Computed values

[r2SCAN meta-GGA] AlN, Si_Al–Si_Al, defect charge of 0 (remark: such values missed their lab check, which had only other elements): ΔEB(Al 2p) relative to the perfect crystal (initial state, mean of 2 atoms 2.9 Å from the defect centre) = -0.15 eV, initial-state Al 2p core-level binding energy shift relative to the pristine crystal for an atom 3.6 Å from the defect center = 0.23 eV, ΔEB(Al 2p) relative to the perfect crystal (initial state, mean of 2 atoms 3.7 Å from the defect centre) = -0.20 eV, ΔEB(Al 2p) relative to the perfect crystal (initial state, mean of 2 atoms 4.2 Å from the defect centre) = 0.14 eV, initial-state Al 2p core-level binding energy shift relative to the pristine crystal for an atom 4.4 Å from the defect center = 0.22 eV, initial-state Al 2p core-level binding energy shift relative to the pristine crystal for an atom 6.1 Å from the defect center = -0.34 eV